| Compound | Case | Method | Remark | Initial-state O 1s core-level shift (CLS) from the mean O binding energy in the defect-free film [eV] | O 1s BE shift (initial state only, same atom, defective minus pristine) [eV] |
|---|---|---|---|---|---|
| InGaZnO4 (amorphous, quench rate = 3 K/ps) | O atom (bonded to 1 In, 1 Ga and 1 Zn; 3.73 Å from the defect) at an O vacancy holding one H (charge -1; as H on metal; the missing O was bonded to 3 In; nearest metals In at 1.6 Å, In at 2.1 Å, In at 2.2 Å, Ga at 2.9 Å and Ga at 3.5 Å) | r2SCAN | not checked against measurements; a learned potential made the glass; metals trap two of the electrons, and in HSE06 such forms are almost never as stable as charge +1; without the cell's charged background, about 0.2 eV higher per unit of positive charge; with the core hole its sign may differ | -0.50 | 0.06 |
| In-Ga-O in the amorphous phase (In:Ga at. ratio 1:1) | O atom (bonded to 2 In and 2 Ga; 3.58 Å from the defect) at an O vacancy (charge 0; the missing O was bonded to 3 In and 1 Ga; nearest metals Ga at 1.7 Å, In at 2.0 Å, In at 2.5 Å, In at 2.7 Å and In at 3.2 Å) | r2SCAN | not checked against measurements; a learned potential made the glass; it may ionize in a larger cell; with the core hole its sign may differ | -0.26 | -0.09 |
| amorphous 2:2:1 indium-gallium-zinc oxide | O atom (bonded to 3 In and 1 Ga; 2.94 Å from the defect) at interstitial H (charge -1; as a hydroxyl; nearest metals In at 2.6 Å, In at 2.8 Å, In at 2.9 Å, Ga at 3.0 Å and In at 3.1 Å) | r2SCAN | not checked against measurements; a learned potential made the glass; the structure isn't a minimum in HSE06; metals trap two of the electrons, and in HSE06 such forms are almost never as stable as charge +1; includes a lasting rearrangement of the glass; without the cell's charged background, about 0.2 eV higher per unit of positive charge; with the core hole its sign may differ | 0.53 | 0.25 |
| amorphous In-Ga-Zn oxide (In:Ga:Zn = 1:3:2) | O atom (bonded to 1 In, 1 Ga and 1 Zn; 3.14 Å from the defect) at interstitial H (charge +1; as a hydroxyl; nearest metals Ga at 2.4 Å, In at 2.7 Å, In at 2.7 Å, Ga at 3.0 Å and Zn at 3.3 Å) | r2SCAN | not checked against measurements; a learned potential made the glass; without the cell's charged background, about 0.2 eV higher per unit of positive charge; with the core hole its sign may differ | -0.17 | 0.16 |